Simulation summary

| Formula | Symmetry | Case | Theory | Remark | Result |
|---|---|---|---|---|---|
| orthorhombic TiMo | Pmmn | - | HSE06 | doubtful: it includes the strain energy of another functional's geometry | ΔEf -0.05 eV per atom |
| cubic WMo3 | Fm-3m | - | LDA | - | theoretical energy gap 0.00 eV |
| Ca2YAu2AgIn3 | Cm | Cd substituting for Ca, 1 in 6 | r2SCAN | - | mean density of states in a window of roughly ±0.4 eV centred on EF 0.447 states/eV per atom |
| Zn8S6TeSe | Pm | - | LDA | doubtful: it includes the strain energy of another functional's geometry | ΔE_mix vs. R3m Zn4S3Te and R3m Zn4S3Se 1.328 meV atom⁻¹ |
| super-Cmcm InSb | - | silicon substitutional on indium (site 1 of 2), 1 in every 12 substituted | PBEsol | doubtful | substitutional energy 0.96 eV |
| orthorhombic BiInSe3 (100) surface | Pnma | 9.8 Å thick layer | HSE06 | - | average nearest-neighbor distance 2.689 angstrom; film thickness (nucleus to nucleus) 12.96 angstrom; shortest interatomic distance 2.569 angstrom |
| triclinic RbK3Sn2I12 | P1 | - | r2SCAN | - | electron band mass 0.67 m_0 |
| tetragonal Cs2TeI4 (101) surface | I4/mmm | 19.3 Å thick layer | HISS | doubtful: it includes the strain energy of another functional's geometry | surface energy σ 0.05 J/m2 |
| BeTlSbCl6 | P3 | sheet, 1 layer | HSE06 | doubtful | E_vac − E_CBM 1.46 eV |
| CuIrS2 | R-3m | (11-20) surface, 14.3 Å film | r2SCAN+SOC | - | IP 5.29 eV |
| monoclinic Na2ZnPH (100) surface | P2_1/m | 12.0 Å thick layer | r2SCAN | - | E_vac − E_CBM 0.85 eV |
| Hf8FeCoZn2 | I4/mmm | - | PBEsol | - | total magnetic moment per atom 0.08 μ_B/atom |
| Ta2Cr3Fe | R-3m | - | r2SCAN | doubtful | ΔEf 0.05 eV per atom |
| monoclinic TaNbO5 | Cc | - | HISS | - | theoretical maximum bandgap in the neighbourhood of the Fermi energy 5.178 eV; theoretical HOMO-LUMO energy gap ΔEHL 5.178 eV |
| trigonal BaSr2MgSi2O8 | P-3m1 | gallium substitutional on silicon, 1 in every 6 substituted | r2SCAN+D3(BJ) | - | net spin magnetization integrated over the cell 1 Bohr magnetons; largest atomic spin magnetic moment 0.287 Bohr magnetons |
| orthorhombic Hf2NbAl | Cmcm | neutral niobium-on-hafnium antisite, simulation box of 32 atoms | HISS | - | mean density of states in a window of roughly ±0.4 eV centred on EF 0.660 states/eV per atom |
| CaMg5AlGa | C2/c | - | PBEsol | - | mean nearest-neighbour (NN) distance of gallium for a coordination number of 9 2.917 angstrom; mean nearest-neighbour (NN) distance of aluminum for a coordination number of 9 2.937 angstrom |
| monoclinic Ti3NbC2N2 | Pm | antimony substitutional on niobium (next to 4 C and 2 N), 1 in every 4 substituted | r2SCAN | - | cell parameter a 6.148 angstrom; b lattice parameter 4.338 angstrom; lattice parameter c 6.873 angstrom; average distance from the impurity site to the 6 nearest atoms 2.182 angstrom; relative change in volume per atom 1.217 % |
| orthorhombic CaMg4Ir | Pmma | neutral calcium-on-iridium antisite, simulation box of 24 atoms | HISS | - | mean density of states in a window of roughly ±0.4 eV centred on EF 0.452 states/eV per atom |
| trigonal NiCuSn2 | P-3m1 | aluminum substitutional on tin, 1 in every 18 substituted | SevenNet-0 (machine-learned potential) | - | substitutional energy -0.17 eV |
| monoclinic WP2 | - | bismuth substitutional on phosphorus (6-fold site), 1 in every 24 substituted | r2SCAN+SOC | - | mean density of states in a window of roughly ±0.4 eV centred on EF 0.321 states/eV per atom |
| MnNi2Zn | I4/mmm | (100) surface, 7.5 Å film | PBEsol | - | WF 4.60 eV |
| triclinic NaPSe3 | P-1 | - | r2SCAN | - | electron band mass 0.69 m_0 |
| monoclinic Zn5Te3Se2 | C2 | - | optB88-vdW | doubtful: it includes the strain energy of another functional's geometry | ΔEf -0.54 eV per atom |
| orthorhombic HfTi2SiO8 (100) surface | Imm2 | 9.6 Å thick layer | TM | - | E_vac − E_CBM 5.89 eV |
| tetragonal TaNb4Si3 | I4/mcm | - | PBEsol | without LO-TO splitting | maximum zone-center phonon frequency (no LO-TO splitting) 417 cm^-1 |
| Sn2TeSe6 | - | neutral tellurium-on-tin antisite in a sheet, simulation box of 27 atoms | LDA | - | E_vac − E_CBM 5.23 eV |
| ZrCuGe2 | P4/nmm | Si substituting for Ge (4-fold site), 1 in 16 | SevenNet-l3i5 (machine-learned potential) | - | substitutional energy -0.01 eV |
| MgRuIn2 | Cmcm | - | PBEsol | - | bulk modulus K 88 GPa |
| MnAu14Ge | Amm2 | neutral Au vacancy (site 6 of 7), 32-atom cell | r2SCAN+rVV10 | - | mean density of states in a window of roughly ±0.4 eV centred on EF 0.341 states/eV per atom; spin polarisation in the vicinity of the Fermi level -5.70 %; net spin magnetization integrated over the cell 8.497 Bohr magnetons; largest atomic spin magnetic moment 4.386 Bohr magnetons |
| Cd4HgO5 | C2/m | (100) surface, 19.3 Å film | HSE06 | doubtful | theoretical energy gap 0.44 eV |
| trigonal NbTi2SiC4 | P3m1 | - | r2SCAN | - | cell parameter a 3.273 angstrom; lattice parameter c 10.90 angstrom; mass per unit volume 4.346 g/cm³; average nearest-neighbor distance 1.990 angstrom; shortest interatomic distance 1.953 angstrom |